DFT results

| Formula | System | Theory | Remark | Result |
|---|---|---|---|---|
| an isolated pair of neutral Sc and Sb atoms | lowest electronic state found, relative to the separate atoms | scalar-relativistic CCSD(T) | not checked against measurements | interaction energy ΔE_int at 1.2 Å 78.90 eV; interaction energy ΔE_int at 1.3 Å 53.38 eV; interaction energy ΔE_int at 1.4 Å 36.01 eV; interaction energy ΔE_int at 1.5 Å 24.16 eV; interaction energy ΔE_int at 1.6 Å 16.10 eV; interaction energy ΔE_int at 1.8 Å 6.608 eV |
| isolated system of one neutral neon atom and one neutral palladium atom | lowest electronic state found, relative to the separated-atom limit | scalar-relativistic LDA | not checked against measurements | interaction energy ΔE_int at 0.5 Å 903.3 eV; interaction energy ΔE_int at 0.6 Å 498.0 eV; interaction energy ΔE_int at 0.7 Å 290.6 eV; interaction energy ΔE_int at 0.8 Å 177.6 eV; interaction energy ΔE_int at 0.9 Å 111.4 eV; interaction energy ΔE_int at 1 Å 70.11 eV |
| isolated system of one neutral nitrogen atom and one neutral neon atom | lowest electronic state found, relative to the separated-atom limit | scalar-relativistic PBE0 | not checked against measurements | interaction energy ΔE_int at 0.3 Å 767.3 eV; interaction energy ΔE_int at 0.35 Å 538.2 eV; interaction energy ΔE_int at 0.4 Å 381.5 eV; interaction energy ΔE_int at 0.45 Å 273.3 eV; interaction energy ΔE_int at 0.5 Å 197.9 eV; interaction energy ΔE_int at 0.6 Å 107.1 eV |
| isolated system of one neutral niobium atom and one neutral indium atom | lowest electronic state found, relative to the separated-atom limit | scalar-relativistic Hartree-Fock | not checked against measurements | interaction energy ΔE_int at 2.4 Å 0.468 eV |
| an isolated pair of neutral B and Ga atoms | lowest electronic state found, relative to the separate atoms | scalar-relativistic CCSD(T) | not checked against measurements | interaction energy ΔE_int at 0.8 Å 67.74 eV; interaction energy ΔE_int at 0.9 Å 43.66 eV; interaction energy ΔE_int at 1 Å 28.75 eV; interaction energy ΔE_int at 1.1 Å 18.98 eV; interaction energy ΔE_int at 1.2 Å 11.97 eV; interaction energy ΔE_int at 1.3 Å 7.214 eV |
| isolated system of one neutral carbon atom and one neutral tantalum atom | lowest electronic state found, relative to the separated-atom limit | scalar-relativistic Hartree-Fock | not checked against measurements | interaction energy ΔE_int at 0.2 Å 6990.5 eV; interaction energy ΔE_int at 0.25 Å 4249.6 eV; interaction energy ΔE_int at 0.3 Å 2769.1 eV; interaction energy ΔE_int at 0.35 Å 1871.6 eV; interaction energy ΔE_int at 0.4 Å 1295.7 eV; interaction energy ΔE_int at 0.45 Å 919.8 eV |
| isolated system of one neutral chlorine atom and one neutral niobium atom | lowest electronic state found, relative to the separated-atom limit | scalar-relativistic r²SCAN | not checked against measurements | interaction energy ΔE_int at 0.25 Å 7613.8 eV; interaction energy ΔE_int at 0.3 Å 4999.9 eV; interaction energy ΔE_int at 0.35 Å 3484.1 eV; interaction energy ΔE_int at 0.4 Å 2474.8 eV; interaction energy ΔE_int at 0.45 Å 1759.3 eV; interaction energy ΔE_int at 0.5 Å 1284.6 eV |
| isolated system of one neutral silicon atom and one neutral cadmium atom | lowest electronic state found, relative to the separated-atom limit | scalar-relativistic ωB97M-V | not checked against measurements | interaction energy ΔE_int at 0.2 Å 11874.1 eV; interaction energy ΔE_int at 0.25 Å 7301.7 eV; interaction energy ΔE_int at 0.3 Å 4843.9 eV; interaction energy ΔE_int at 0.35 Å 3374.2 eV; interaction energy ΔE_int at 0.4 Å 2378.0 eV; interaction energy ΔE_int at 0.45 Å 1705.0 eV |
| isolated system of one neutral manganese atom and one neutral iridium atom | lowest electronic state found, relative to the separated-atom limit | scalar-relativistic ωB97M-V | not checked against measurements | interaction energy ΔE_int at 0.7 Å 711.7 eV; interaction energy ΔE_int at 0.8 Å 400.4 eV; interaction energy ΔE_int at 0.9 Å 232.5 eV |
| an isolated pair of neutral Ag and Lu atoms | lowest electronic state found, relative to the separate atoms | scalar-relativistic MP2 | not checked against measurements | interaction energy ΔE_int at 1.4 Å 36.73 eV; interaction energy ΔE_int at 1.5 Å 23.30 eV; interaction energy ΔE_int at 1.6 Å 14.47 eV; interaction energy ΔE_int at 1.8 Å 4.964 eV; interaction energy ΔE_int at 2 Å 0.764 eV; interaction energy ΔE_int at 2.2 Å -1.156 eV |
| isolated system of one neutral carbon atom and one neutral bismuth atom | lowest electronic state found, relative to the separated-atom limit | scalar-relativistic LDA | not checked against measurements | interaction energy ΔE_int at 0.5 Å 825.0 eV; interaction energy ΔE_int at 0.6 Å 466.8 eV; interaction energy ΔE_int at 0.7 Å 273.9 eV |
| isolated system of one neutral magnesium atom and one neutral rubidium atom | lowest electronic state found, relative to the separated-atom limit | scalar-relativistic PBE0 | not checked against measurements | interaction energy ΔE_int at 3 Å 0.406 eV; interaction energy ΔE_int at 3.25 Å 0.112 eV; interaction energy ΔE_int at 3.5 Å -0.046 eV |
| isolated system of one neutral beryllium atom and one neutral scandium atom | lowest electronic state found, relative to the separated-atom limit | scalar-relativistic LDA | not checked against measurements | interaction energy ΔE_int at 0.3 Å 860.1 eV; interaction energy ΔE_int at 0.35 Å 593.6 eV; interaction energy ΔE_int at 0.4 Å 423.9 eV; interaction energy ΔE_int at 0.45 Å 313.1 eV; interaction energy ΔE_int at 0.5 Å 238.7 eV; interaction energy ΔE_int at 0.6 Å 147.8 eV |
| isolated system of one neutral cesium atom and one neutral iridium atom | lowest electronic state found, relative to the separated-atom limit | scalar-relativistic MP2 | not checked against measurements; lacks spin-orbit coupling, which matters here | interaction energy ΔE_int at 2 Å -0.269 eV; interaction energy ΔE_int at 2.2 Å -1.602 eV; interaction energy ΔE_int at 2.4 Å -1.744 eV |
| an isolated pair of neutral Ne and Si atoms | lowest electronic state found, relative to the separate atoms | scalar-relativistic r²SCAN | not checked against measurements | interaction energy ΔE_int at 1.4 Å 4.947 eV; interaction energy ΔE_int at 1.5 Å 3.351 eV; interaction energy ΔE_int at 1.6 Å 2.310 eV; interaction energy ΔE_int at 1.8 Å 1.128 eV; interaction energy ΔE_int at 2 Å 0.549 eV; interaction energy ΔE_int at 2.2 Å 0.253 eV |
| isolated system of one neutral iridium atom and one neutral mercury atom | lowest electronic state found, relative to the separated-atom limit | scalar-relativistic PBE0 | not checked against measurements | interaction energy ΔE_int at 0.45 Å 8061.1 eV; interaction energy ΔE_int at 0.5 Å 5588.2 eV; interaction energy ΔE_int at 0.6 Å 2889.7 eV; interaction energy ΔE_int at 0.7 Å 1611.4 eV; interaction energy ΔE_int at 0.8 Å 937.6 eV; interaction energy ΔE_int at 0.9 Å 563.5 eV |
| an isolated pair of neutral Sc and Bi atoms | lowest electronic state found, relative to the separate atoms | scalar-relativistic PBE0 | not checked against measurements; lacks spin-orbit coupling, which matters here | interaction energy ΔE_int at 1.1 Å 135.8 eV; interaction energy ΔE_int at 1.2 Å 92.76 eV; interaction energy ΔE_int at 1.3 Å 63.69 eV; interaction energy ΔE_int at 1.4 Å 43.21 eV; interaction energy ΔE_int at 1.5 Å 29.34 eV; interaction energy ΔE_int at 1.6 Å 19.87 eV |
| isolated system of one neutral rubidium atom and one neutral strontium atom | lowest electronic state found, relative to the separated-atom limit | scalar-relativistic MP2 | not checked against measurements | interaction energy ΔE_int at 2.4 Å 3.687 eV; interaction energy ΔE_int at 2.6 Å 2.584 eV; interaction energy ΔE_int at 2.8 Å 1.841 eV; interaction energy ΔE_int at 3 Å 1.292 eV; interaction energy ΔE_int at 3.25 Å 0.787 eV; interaction energy ΔE_int at 3.5 Å 0.446 eV |
| isolated system of one neutral carbon atom and one neutral manganese atom | lowest electronic state found, relative to the separated-atom limit | scalar-relativistic Hartree-Fock | not checked against measurements | interaction energy ΔE_int at 0.35 Å 888.8 eV; interaction energy ΔE_int at 0.4 Å 639.5 eV; interaction energy ΔE_int at 0.45 Å 470.7 eV; interaction energy ΔE_int at 0.5 Å 347.7 eV; interaction energy ΔE_int at 0.6 Å 189.3 eV; interaction energy ΔE_int at 0.7 Å 104.4 eV |
| an isolated pair of neutral B and K atoms | lowest electronic state found, relative to the separate atoms | scalar-relativistic LDA | not checked against measurements | interaction energy ΔE_int at 0.7 Å 113.0 eV; interaction energy ΔE_int at 0.8 Å 70.38 eV; interaction energy ΔE_int at 0.9 Å 43.40 eV; interaction energy ΔE_int at 1 Å 26.94 eV; interaction energy ΔE_int at 1.1 Å 17.04 eV; interaction energy ΔE_int at 1.2 Å 11.08 eV |
| an isolated pair of neutral H and Hf atoms | lowest electronic state found, relative to the separate atoms | scalar-relativistic PBE0 | not checked against measurements | interaction energy ΔE_int at 0.07 Å 7912.2 eV; interaction energy ΔE_int at 0.1 Å 4513.6 eV; interaction energy ΔE_int at 0.125 Å 3098.4 eV; interaction energy ΔE_int at 0.15 Å 2229.2 eV; interaction energy ΔE_int at 0.2 Å 1247.0 eV; interaction energy ΔE_int at 0.25 Å 753.9 eV |
| isolated system of one neutral lithium atom and one neutral lead atom | lowest electronic state found, relative to the separated-atom limit | scalar-relativistic PBE0 | not checked against measurements | interaction energy ΔE_int at 0.125 Å 10061.9 eV; interaction energy ΔE_int at 0.15 Å 7137.8 eV; interaction energy ΔE_int at 0.2 Å 3973.9 eV; interaction energy ΔE_int at 0.25 Å 2465.6 eV; interaction energy ΔE_int at 0.3 Å 1637.2 eV; interaction energy ΔE_int at 0.35 Å 1127.4 eV |
| isolated system of one neutral strontium atom and one neutral platinum atom | lowest electronic state found, relative to the separated-atom limit | scalar-relativistic LDA | not checked against measurements | interaction energy ΔE_int at 0.8 Å 634.4 eV; interaction energy ΔE_int at 0.9 Å 383.3 eV; interaction energy ΔE_int at 1 Å 233.6 eV |
| isolated system of one neutral yttrium atom and one neutral platinum atom | lowest electronic state found, relative to the separated-atom limit | scalar-relativistic CCSD(T) | not checked against measurements | interaction energy ΔE_int at 0.35 Å 10280.0 eV; interaction energy ΔE_int at 0.4 Å 7077.7 eV; interaction energy ΔE_int at 0.8 Å 653.0 eV; interaction energy ΔE_int at 0.9 Å 393.0 eV; interaction energy ΔE_int at 1 Å 238.7 eV |
| isolated system of one neutral aluminum atom and one neutral phosphorus atom | lowest electronic state found, relative to the separated-atom limit | scalar-relativistic Hartree-Fock | not checked against measurements | interaction energy ΔE_int at 1.5 Å 7.963 eV; interaction energy ΔE_int at 1.6 Å 4.944 eV; interaction energy ΔE_int at 1.8 Å 1.250 eV; interaction energy ΔE_int at 2 Å -0.310 eV |
| isolated system of one neutral hydrogen atom and one neutral rhenium atom | lowest electronic state found, relative to the separated-atom limit | scalar-relativistic r²SCAN | not checked against measurements | interaction energy ΔE_int at 0.3 Å 504.0 eV; interaction energy ΔE_int at 0.35 Å 346.7 eV; interaction energy ΔE_int at 0.4 Å 246.3 eV |
| isolated system of one neutral nitrogen atom and one neutral lanthanum atom | lowest electronic state found, relative to the separated-atom limit | scalar-relativistic PBE0 | not checked against measurements | interaction energy ΔE_int at 1.1 Å 30.91 eV; interaction energy ΔE_int at 1.2 Å 14.60 eV; interaction energy ΔE_int at 1.3 Å 4.943 eV; interaction energy ΔE_int at 1.4 Å -0.639 eV; interaction energy ΔE_int at 1.5 Å -3.742 eV |
| isolated system of one neutral magnesium atom and one neutral zinc atom | lowest electronic state found, relative to the separated-atom limit | scalar-relativistic PBE0 | not checked against measurements | interaction energy ΔE_int at 0.2 Å 6882.7 eV; interaction energy ΔE_int at 0.25 Å 4385.5 eV; interaction energy ΔE_int at 0.3 Å 2867.7 eV; interaction energy ΔE_int at 0.35 Å 1940.0 eV; interaction energy ΔE_int at 0.4 Å 1355.6 eV; interaction energy ΔE_int at 0.45 Å 972.8 eV |
| isolated system of one neutral cobalt atom and one neutral arsenic atom | lowest electronic state found, relative to the separated-atom limit | scalar-relativistic Hartree-Fock | not checked against measurements | interaction energy ΔE_int at 1.2 Å 42.10 eV; interaction energy ΔE_int at 1.3 Å 27.51 eV; interaction energy ΔE_int at 1.4 Å 18.42 eV; interaction energy ΔE_int at 1.5 Å 12.64 eV; interaction energy ΔE_int at 1.6 Å 8.597 eV; interaction energy ΔE_int at 1.8 Å 3.887 eV |
| isolated system of one neutral iodine atom and one neutral cesium atom | lowest electronic state found, relative to the separated-atom limit | scalar-relativistic CCSD(T) | not checked against measurements | interaction energy ΔE_int at 1.4 Å 87.00 eV; interaction energy ΔE_int at 1.5 Å 62.92 eV; interaction energy ΔE_int at 1.6 Å 45.59 eV; interaction energy ΔE_int at 1.8 Å 24.29 eV; interaction energy ΔE_int at 2 Å 12.12 eV; interaction energy ΔE_int at 2.2 Å 4.961 eV |
| isolated system of one neutral neon atom and one neutral tantalum atom | lowest electronic state found, relative to the separated-atom limit | scalar-relativistic Hartree-Fock | not checked against measurements | interaction energy ΔE_int at 0.25 Å 6975.2 eV; interaction energy ΔE_int at 0.3 Å 4490.8 eV; interaction energy ΔE_int at 0.35 Å 2974.7 eV; interaction energy ΔE_int at 0.4 Å 2049.6 eV; interaction energy ΔE_int at 0.45 Å 1459.8 eV; interaction energy ΔE_int at 0.5 Å 1062.6 eV |
| isolated system of one neutral vanadium atom and one neutral bromine atom | lowest electronic state found, relative to the separated-atom limit | scalar-relativistic PBE0 | not checked against measurements | interaction energy ΔE_int at 2 Å -2.670 eV |